Within PBE0-D3(BJ)/SMD//B3LYP-D4, the aqueous cleavage of the Si-Ge bond of Si(GeH3)2(OH)-GeH3 (a cluster model of SiGe) by F⁻ (3 further explicit waters, etchant at 1 mol/L, associative path) (remark: this method missed its lab check; ωB97M-V's barriers for Ge and SiGe are far above those from measured etch rates) is found to have a Gibbs free energy of activation ΔG‡ at 25 °C for the greatest climb from the reactants or any previously reached minimum of 53.8 kJ mol⁻¹ and a common logarithm of the transition-state theory (TST) rate per bond per second in 1 molar etchant at 25 °C of 3.4.
the aqueous cleavage of the Si-O bond of Si(OSiH3)3-OH (a cluster model of SiO2) by H3PO4 (3 further explicit waters, etchant at 1 mol/L, associative path) was studied in ωB97M-V/C-PCM//B3LYP-D4 (remark: this method missed its lab check), where its Gibbs free energy of activation ΔG‡ at 25 °C for the greatest climb from the reactants or any previously reached minimum equals 69.5 kJ mol⁻¹ and its common logarithm of the transition-state theory (TST) rate per bond per second in 1 molar etchant at 25 °C equals 0.6.